Computed values

clean RuAl(110), surface Ru atom (bonded to 6 Al and 4 Ru, and to O of the adsorbate; 0.1 Å above the adsorbate-free surface's top heavy atom) beside intact adsorbed SiMe3(OH), coverage 1.00 per nm²
functional: RPBE ΔSCF on r2SCAN+rVV10 geometries
remark: its lab check passed, but had no case like this
Ru 3d5/2 core-level shift with respect to the substrate line: 0.09 eV